Simulation summary

PW6B95-D3(BJ)//ωB97X-D3(BJ) predicts that the pre-reaction complex of the gas-phase protolysis RhCl₃ + HN(CH₃)₂ → Rh(N(CH₃)₂)Cl₂ + HCl (calculated as a singlet) (remark: not checked against measurements; a ground state's spin is unsure) has an enthalpy at 298 K with respect to the infinitely separated reactants of -174.5 kJ mol⁻¹. r2SCAN-D4//ωB97X-D3(BJ) predicts that the product complex for the gas-phase ligand-exchange reaction RuCl₂(CO)₃ + Zn(C₂H₅)₂ → Ru(C₂H₅)Cl(CO)₃ + Zn(C₂H₅)Cl (calculated as a singlet) (remark: not checked against measurements) has an enthalpy at 298 K with respect to the infinitely separated reactants of -211.9 kJ mol⁻¹. PW6B95-D3(BJ)//ωB97X-D3(BJ) predicts that the pre-reaction complex of the gas-phase protolysis Ti(NH₂)₂Cl₂ + NH₃ → Ti(NH₂)₃Cl + HCl (calculated as a singlet) (remark: not checked against measurements) has an enthalpy at 298 K with respect to the infinitely separated reactants of -55.9 kJ mol⁻¹. PBE0-D3(BJ)//ωB97X-D3(BJ) gives an intermediate of the gas-phase ligand exchange NbCp(CO)4 + AlH3 → NbH(CO)4 + AlH2Cp (spin singlet, original and newly formed bonds coexisting) (remark: not checked against measurements) an enthalpy at 298 K with respect to the infinitely separated reactants of 22.3 kJ mol⁻¹. ωB97M-V//ωB97X-D3(BJ) gives the product complex for the gas-phase ligand-exchange reaction In(CH₃)F₂ + Al(CH₃)₃ → In(CH₃)₂F + Al(CH₃)₂F (calculated as a singlet) (remark: not checked against measurements) an enthalpy at 298 K with respect to the infinitely separated reactants of -323.4 kJ mol⁻¹. PBE0-D3(BJ)//ωB97X-D3(BJ) gives the gas-phase adduct of IrH(PF₃)₃ with NH₃ preceding oxidative addition to form IrH₂(NH₂)(PF₃)₃ (calculated as a singlet) (remark: not checked against measurements; strong spin-orbit coupling is left out) an enthalpy at 298 K with respect to the infinitely separated reactants of -105.5 kJ mol⁻¹. r2SCAN-D4//ωB97X-D3(BJ) gives the entrance-channel complex of the gas-phase AlCl₃ + GeH₃ → AlCl₂ + GeH₃Cl abstraction (multiplicity = 2) (remark: not checked against measurements) an enthalpy at 298 K with respect to the infinitely separated reactants of -47.5 kJ mol⁻¹. PBE0-D3(BJ)//ωB97X-D3(BJ) gives the gas-phase adduct of Ru(CH₂CHCH₂)₂ with HI preceding oxidative addition to form RuH(CH₂CHCH₂)₂I (calculated as a singlet) (remark: not checked against measurements) an enthalpy at 298 K with respect to the infinitely separated reactants of -64.7 kJ mol⁻¹. r2SCAN-D4//ωB97X-D3(BJ) gives the pre-reaction complex of the gas-phase protolysis Ti(NH₂)₃I + NH₃ → Ti(NH₂)₄ + HI (calculated as a singlet) (remark: not checked against measurements) an enthalpy at 298 K with respect to the infinitely separated reactants of -41.3 kJ mol⁻¹. ωB97M-V//ωB97X-D3(BJ) predicts that an intermediate of the gas-phase ligand exchange Sc(MeCp)3 + AlCl3 → Sc(MeCp)2Cl + Al(MeCp)Cl2 (spin singlet, original and newly formed bonds coexisting) (remark: not checked against measurements) has an enthalpy at 298 K with respect to the infinitely separated reactants of -163.1 kJ mol⁻¹. PBE0-D3(BJ)//ωB97X-D3(BJ) gives the gas-phase TiH₃F···AlH₃ adduct formed prior to ligand exchange to TiH₄ and AlH₂F (calculated as a singlet) (remark: not checked against measurements) an enthalpy at 298 K with respect to the infinitely separated reactants of -159.7 kJ mol⁻¹. ωB97M-V//ωB97X-D3(BJ) gives the product complex for the gas-phase ligand-exchange reaction WO₂Cl₂ + In(CH₃)₃ → WO₂(CH₃)Cl + In(CH₃)₂Cl (calculated as a singlet) (remark: not checked against measurements) an enthalpy at 298 K with respect to the infinitely separated reactants of -127.5 kJ mol⁻¹. ωB97M-V//ωB97X-D3(BJ) predicts that the pre-reaction complex of the gas-phase protolysis Ta(OH)Br₄ + H₂O → Ta(OH)₂Br₃ + HBr (calculated as a singlet) (remark: not checked against measurements) has an enthalpy at 298 K with respect to the infinitely separated reactants of -80.6 kJ mol⁻¹. PW6B95-D3(BJ)//ωB97X-D3(BJ) gives the gas-phase ZrH₃Cl···SiH₄ adduct formed prior to ligand exchange to ZrH₄ and SiH₃Cl (calculated as a singlet) (remark: not checked against measurements) an enthalpy at 298 K with respect to the infinitely separated reactants of -43.1 kJ mol⁻¹. PBE0-D3(BJ)//ωB97X-D3(BJ) gives the product complex of the gas-phase ligand exchange Pt(CH3)2(cod) + AlH(CH3)2 → PtH(CH3)(cod) + Al(CH3)3 (singlet; cod: 1,5-cyclooctadiene) (remark: not checked against measurements) an enthalpy at 298 K with respect to the infinitely separated reactants of -101.3 kJ mol⁻¹. PBE0-D3(BJ)//ωB97X-D3(BJ) predicts that the pre-reaction complex of the gas-phase protolysis HfI₄ + (CH₃)₃CNH₂ → Hf((CH₃)₃CNH)I3 + HI (calculated as a singlet) (remark: not checked against measurements) has an enthalpy at 298 K with respect to the infinitely separated reactants of -87.9 kJ mol⁻¹. PW6B95-D3(BJ)//ωB97X-D3(BJ) predicts that the pre-reaction complex of the gas-phase protolysis MoO₂(CH₃O)Br + CH₃OH → MoO₂(CH₃O)₂ + HBr (calculated as a singlet) (remark: not checked against measurements) has an enthalpy at 298 K with respect to the infinitely separated reactants of -41.1 kJ mol⁻¹. r2SCAN-D4//ωB97X-D3(BJ) gives the product complex of the gas-phase ligand exchange Mo((CH3)3CN)2Cl2 + AlH3 → MoH((CH3)3CN)2Cl + AlH2Cl (calculated as a singlet) (remark: not checked against measurements) an enthalpy at 298 K with respect to the infinitely separated reactants of -183.1 kJ mol⁻¹.